At the DFT-r2SCAN level, NaRuO3 [Pnma] shows a largest site-resolved magnetic moment of 1.29 μB, a saturation magnetic polarisation Js of 0.00 T and a ferromagnetic stabilization energy relative to the lowest competing magnetic order of -152 meV per magnetic atom.

At the DFT-r2SCAN level, barium iridium oxide (Ba3IrO5) [No. 139] shows a largest site-resolved magnetic moment of 1.17 μB, a saturation magnetic polarisation Js of 0.00 T and a ferromagnetic stabilization energy relative to the lowest competing magnetic order of -12 meV per magnetic atom.